Calculated properties

PET-OMat-S (machine-learned potential) gives K₃Na₃Au₆As₄ [#8] a formation energy of -0.44 eV/atom.
MACE-MPA-0 (machine-learned potential) gives GaAl₆P₇ [#160] a shear modulus (Hill average) of 43.73 GPa, a Young's modulus (Hill average) of 113.5 GPa, an elastic constant C11 of 163.7 GPa, an elastic constant C12 of 64.85 GPa, an elastic constant C13 of 52.24 GPa and an elastic constant C33 of 174.3 GPa.
PBE gives ZrSiC2 [Pm] a formation energy of -0.14 eV/atom.
MACE-MPA-0+D3(BJ) (machine-learned potential) gives CdPbSeTe [#156] a formation energy of -0.33 eV/atom.